Computed values

- GaNi5P (P4/mmm), +1.6% biaxial strain in the (100) plane, other dimensions held: LDA theoretical bandgap energy 0.00 eV
- MnCr2TaO8 (Cm): PBEsol E_form -2.11 eV/atom
- PdCo2SiO4 (Fmm2), +3% biaxial strain in the (001) plane: PBEsol average volume per atom 11.4 Å^3/atom
- ordered Hf0.5Zr0.5CuGa (P-6m2), +1% uniaxial strain along [0001]: LDA average volume per atom 15.5 Å^3/atom
- Fe3In2 (R-3m): PBEsol E_form 0.11 eV/atom
- SnInPd (R3m): LDA (remark: doubtful: it includes the strain energy of another functional's geometry) E_form -0.20 eV/atom
- Rh2CrCd (P4/mmm): r2SCAN-L E_form -0.05 eV/atom
- AuAgTa3 (Cm): vdW-DF-C09 mean density of states in a window of roughly ±0.4 eV centred on E_F 0.592 states/eV per atom